Calculated properties

formula  space group  case  functional  remark  result
ZrPtGa  P63/mmc  -  r2SCAN  -  lattice constant a 4.451 Å; lattice constant c 6.004 Å; density 11.48 g/cm³; mean distance to the nearest neighbour 2.705 Å
Heusler TaRu2Al  Fm-3m  -  PBEsol  -  formation energy -0.72 eV per atom
MgZrAuAg  F-43m  -  PBEsol  -  elastic constant C44 60.43 GPa; Poisson's ratio (Hill average) 0.352; longitudinal speed of sound in a polycrystal 4.218 km/s; transverse speed of sound in a polycrystal 2.018 km/s; elastic Debye temperature 256.2 K
MgCdZnO3  P3m1  -  PBEsol  -  bulk modulus 119 GPa
Ba3Al2MoO9  P-3m1  at 6 GPa  PET-OMAD-S (machine-learned potential)  -  lowest optical phonon at the zone centre (negative if imaginary) 120.8 cm⁻¹
GaY3Zn2  P4/mmm, No. 123  -  SevenNet-0 (machine-learned potential)  without LO-TO splitting  highest zone-center phonon frequency 121 cm⁻¹
AuInNiPd  Pmmm, No. 47  -3% biaxial strain in (001), no Poisson relaxation  HSE03  doubtful  mean Fermi velocity 6.653 10⁵ m/s
ClHLi2O  P4mm, No. 99  -  r²SCAN+D3(BJ)  -  hole mass (harmonic mean over directions) 1.394 m_e
C2GeSi9  P3m1, No. 156  -  r2SCAN  -  lowest optical phonon at the zone centre (negative if imaginary) 70.83 cm⁻¹
AlBTi3  Pm-3m, No. 221  -  LAK  -  density of states within about 0.2 eV of the Fermi level 0.543 states/eV per atom
In4PSb3  R3m, No. 160  -  LDA  -  formation energy -0.10 eV per atom
CuIrLa  P-6m2, No. 187  -  PET-OMat-S (machine-learned potential)  without LO-TO splitting  highest zone-center phonon frequency 213 cm⁻¹
AgCa2Mg  Amm2, No. 38  -  LDA+U  -  density of states within about 0.2 eV of the Fermi level 0.730 states/eV per atom; mean Fermi velocity 4.769 10⁵ m/s
Ti6AgGe  P-6m2  -  PBEsol  doubtful: the average over energy may be far from the value at the Fermi level itself, and can even change the other way  density of states within about 0.2 eV of the Fermi level 1.117 states/eV per atom
In5P2AsSb2  I-4m2  -  PBEsol  -  bulk modulus 53 GPa
N3Ta2V  P-62c, No. 190  -  r2SCAN  -  resistivity at 300 K 18.3 μΩ cm
NSc2Ti  Immm, No. 71  constrained to the Sc2ZrN lattice  r2SCAN  -  electron-phonon coupling constant λ 0.348; electrons' mean free path at 300 K 3.410 nm
Co3IrSb4Te4  R3  -  vdW-DF3-opt1  -  volume 20.7 Å³ per atom
AuCsMgTe2  Cmme, No. 67  (010)-plane biaxial strain: +3%  r2SCAN  -  lowest optical phonon at the zone centre (negative if imaginary) 10.58 cm⁻¹
GdGaO3  R-3c  on the lattice of GdAlO3  r²SCANh  -  net magnetic moment 1.40 μB per atom
Ag2LaPd  R3m, No. 160  constrained to the LaPdCu2 lattice  PBEsol  -  lowest optical phonon at the zone centre (negative if imaginary) 96.53 cm⁻¹
K3O4V  I-42m, No. 121  (001)-plane biaxial strain: +1%  HSE06  -  theoretical smallest direct gap 5.257 eV
chalcopyrite N2SnZn  -  at 7.5 GPa  PBEsol  without LO-TO splitting  highest zone-center phonon frequency 675 cm⁻¹
AgCo3NbNi  R3m, No. 160  (0001)-plane biaxial strain: -0.75%  r2SCAN  -  volume 12.6 Å³ per atom